First-principles data

When thiophene adsorbed on amorphous SiO2 surface with an OH density of 4.1 nm⁻² (surface cell area 1.45 nm², p = 10 Pa) is calculated with transition-state theory on rev-vdW-DF2//r²SCAN+rVV10 (remark: not checked against measurements; one patch of a glass that a learned potential made; the reference surface relaxed to a lower form; the slab has a lower form), the log10 of the equilibrium fractional coverage by the intact molecule, ignoring reactions (250 °C) is -6.3.

We ran transition-state theory on optB88-vdW//r²SCAN+rVV10 on RuO4 adsorbed on a full inhibitor layer of hexafluoroacetylacetone (enol) (bound by Hhfac → C5HO2F6* + ½ H2; 2.5 per nm²) on pristine Ru(0001) (surface cell area 1.57 nm², p = 10 Pa) (remark: not checked against measurements; it binds more strongly between the inhibitors; with estimated vibrations) and found that its log10 of the equilibrium fractional coverage by the intact molecule, ignoring reactions (250 °C) is -8.6.

When HfCl4 adsorbed on a full inhibitor layer of aniline (bound by aniline → C6H6N* + ½ H2; 3.9 per nm²), less one molecule per cell, on pristine Cu(100) (surface cell area 1.01 nm², p = 10 Pa) is calculated with transition-state theory on optB88-vdW//r²SCAN+rVV10 (remark: not checked against measurements; the inhibitors move aside, over an unknown barrier; with estimated vibrations), the log10 of the equilibrium fractional coverage by the intact molecule, ignoring reactions (250 °C) is 0.0.

We ran transition-state theory on r²SCAN+rVV10 on dimethylbis(methylcyclopentadienyl)hafnium adsorbed on a full inhibitor layer of acetic acid (bound by AcOH + NH2* → C2H3O2* + NH3; 4.3 per nm²), less one molecule per cell, on amorphous Si3N4 with 4.3 NH2 and 4.3 NH per nm² (1.16 nm² cell, gas at 10 Pa) (remark: not checked against measurements; crowded by its periodic images; one patch of a glass that a learned potential made; the slab has a lower form; with estimated vibrations) and found that its log10 of the equilibrium fractional coverage by the intact molecule, ignoring reactions (250 °C) is -6.0.